Simulation summary

compound & symmetry & system & method & remark & result \\
\hline
Sc6NiGa5 & Cmmm & - & DFT-LDA & - & DOS within ~0.4 eV of E$_F$ 0.692 states/eV per atom \\
Ti$_2$V$_2$N & P4/mmm & - & WC & - & DOS within ~0.4 eV of E$_F$ 0.923 states/eV per atom \\
Ti$_3$MoC$_4$ & I4/mmm & (100) surface, 10.7 Å film & BEEF-vdW & - & electron work function 4.2 eV \\
Zn$_4$STe$_3$ & I-42m & (100) surface, 14.7 Å film & GGA-PBEsol & - & specific surface energy 0.7 J/m2 \\
Sc5Si3 & P63/mcm & Fe substituting for Si, 1 in 12 & HSE06 hybrid DFT & - & DOS within ~0.4 eV of E$_F$ 0.441 states/eV per atom \\
Ba$_2$GaAl$_4$Si$_3$ & P-4m2 & neutral vacancy on the Al sublattice ($\mathrm{V_{Al}}$) (site 3 of 3), 40-atom cell & r2SCAN meta-GGA & - & DOS within ~0.4 eV of E$_F$ 0.278 states/eV per atom \\
Na2TcI6 & R-3 & - & rVV10 & - & DOS within ~0.4 eV of E$_F$ 0.850 states/eV per atom \\
CsKZn$_2$As$_2$ & P-3m1 & (11-20) surface, 10.5 Å film & r2SCAN+D4+SOC & doubtful: it includes the strain energy of another functional's geometry & specific surface energy 0.5 J/m2 \\
WPd9Zn2 & P4/mmm & Ni substituting for Pd (site 2 of 4), 1 in 36 & r2SCAN meta-GGA & - & substitution energy 0.4 eV \\
PdGaO2 & R-3m & (11-20) surface, 8.8 Å film & PBEsol+DMFT & - & largest screened d-shell local moment in the paramagnetic phase 0.354 μB; largest unscreened (instantaneous) d-shell local moment 0.930 μB; m*/m$_{band}$ 1.839 \\
Mn$_3$Si$_4$ & I4/mmm & - & r2SCAN+rVV10 & - & DOS within ~0.2 eV of E$_F$ 0.388 states/eV per atom; electron spin polarization in an energy window around E$_F$ -71.94 %; largest atomic spin magnetic moment 0.881 μB \\
Gd$_3$GaO & Pm-3m & - & r2SCAN-L & - & magnetic moment 4.3 μ_B/atom \\